DFT results

We ran r²SCAN on a free-standing (100) slab, 1.22 nm thick, of PtAl (P213, No. 198) (film of 10 atomic layers, two mixed Al/Pt surfaces cut 0.92 Å above the underlying Al/Pt layer, top surface covered with an ordered chlorine adlayer of 4.2 atoms nm⁻²) and found that its relaxed interlayer distance between layers 1 and 2 from the top is 0.881 Å, its relaxed interlayer distance between layers 2 and 3 from the top is 1.524 Å and its relaxed interlayer distance between layers 3 and 4 from the top is 0.917 Å.